We ran HSE12 on the (110) surface of Fe5Pt2Pd2Ni (space group P4mm) (3.7 Å film) and found that its magnetic moment is 1.9 μB per atom.